Calculated properties

## InGa$_{2}$AsSb$_{2}$ in P3m1, neutral As$_{Sb}$ (next to 4 Ga), 24-atom cell
r2SCAN meta-GGA results
average outward displacement of the defect's nearest neighbors: -0.120 angstrom
maximum change in position of a host atom: 0.124 angstrom

## LaScO$_{3}$ in P2$_{1}$/m, neutral Va$_{La}$, 30-atom cell
HSE06 hybrid DFT results
average outward displacement of the defect's nearest neighbors: 0.262 angstrom
maximum change in position of a host atom: 0.487 angstrom

## Zr$_{6}$RuBi$_{2}$ in P31m, neutral Va$_{Bi}$, 27-atom cell
r2SCAN meta-GGA results
average outward displacement of the defect's nearest neighbors: -0.006 angstrom
maximum change in position of a host atom: 0.146 angstrom

## InGa3P2As2 in R3m, neutral Ga-on-P antisite (site 3 of 4), 48-atom cell
r2SCAN meta-GGA results
average outward displacement of the defect's nearest neighbors: 0.065 angstrom
maximum change in position of a host atom: 0.098 angstrom

## HfH$_{2}$Se$_{2}$ in P$\bar{1}$, neutral Va$_{H}$, 35-atom cell
r2SCAN meta-GGA results
average outward displacement of the defect's nearest neighbors: 2.235 angstrom
maximum change in position of a host atom: 2.601 angstrom

## ordered In$_{0.375}$Ga$_{0.625}$P$_{0.625}$As$_{0.375}$ in Pmm2, neutral Va$_{In}$ (next to 2 As and 2 P), 32-atom cell
r2SCAN meta-GGA results
average outward displacement of the defect's nearest neighbors: -0.772 angstrom
maximum change in position of a host atom: 2.526 angstrom

## LaAg4Zn8 in C2/m, neutral Ag vacancy (site 1 of 2), 26-atom cell
DFT (PBEsol) results
average outward displacement of the defect's nearest neighbors: -0.104 angstrom
maximum change in position of a host atom: 0.149 angstrom

## Ca$_{2}$Ir$_{3}$ZnGa$_{4}$ in P$\bar{4}$m2, neutral Ga$_{Ir}$ (4-fold site), 30-atom cell
DFT (PBEsol) results
average outward displacement of the defect's nearest neighbors: 0.080 angstrom
maximum change in position of a host atom: 0.100 angstrom

## TiWAlC in P$\bar{6}$m2, neutral Va$_{Al}$ (next to 6 Al and 6 W), 32-atom cell
r2SCAN meta-GGA results
average outward displacement of the defect's nearest neighbors: -0.011 angstrom
maximum change in position of a host atom: 0.045 angstrom

## Al$_{6}$P$_{2}$AsSb$_{3}$ in P3m1, neutral Va$_{Al}$ (next to 3 P and 1 Sb), 48-atom cell
DFT (PBEsol) results
remark: doubtful
average outward displacement of the defect's nearest neighbors: -0.324 angstrom
maximum change in position of a host atom: 1.277 angstrom

## MnFe14Co in Cmmm, neutral Fe vacancy (site 2 of 6), 32-atom cell
DFT (PBEsol) results
average outward displacement of the defect's nearest neighbors: -0.064 angstrom
maximum change in position of a host atom: 0.072 angstrom

## Hf3Zr7Ga3Sb3 in P-62m, neutral Hf-on-Zr antisite (15-fold site), 32-atom cell
r2SCAN meta-GGA results
average outward displacement of the defect's nearest neighbors: -0.006 angstrom
maximum change in position of a host atom: 0.014 angstrom